DFT results

gaseous thionyl chloride (SOCl2), Cl atom (bonded to S; one of 2 alike), single molecule in vacuum | r2SCAN+rVV10 | bond length d(Cl-S): 2.09 angstrom
clean RuAl(110), Cl atom (bonded to S, and to Ru of the surface) of intact adsorbed SOCl2, θ = 1.00 nm⁻² | r2SCAN+rVV10 (remark: partly dissociated, with a bond stretched by over 18%; at best metastable, as a reacted form is lower) | bond length d(Cl-S): 2.42 angstrom | distance from adsorbate Cl to the bonded surface Ru atom: 2.39 angstrom | height h above the top non-H atom of the adsorbate-free slab: 2.4 angstrom
uncovered (111) face of rhodium, Cl atom (bonded to S; one of 2 alike) of intact adsorbed SOCl2, θ = 1.01 nm⁻² | r2SCAN+rVV10 (remark: at best metastable, as a reacted form is lower) | bond length d(Cl-S): 2.16 angstrom | height h above the top non-H atom of the adsorbate-free slab: 3.3 angstrom
bare NiSi(010), in the setting Pnma, whose b is the shortest axis, Cl atom (bonded to S, and to Ni of the surface; one of 2 alike) of intact adsorbed SOCl2, coverage 0.89 per nm² | r2SCAN+rVV10 (remark: the thin slab distorts; the surface is metastable, as it has a lower form; at best metastable, as a reacted form is lower) | bond length d(Cl-S): 2.41 angstrom | distance from adsorbate Cl to the bonded surface Ni atom: 2.26 angstrom | height h above the top non-H atom of the adsorbate-free slab: 2.3 angstrom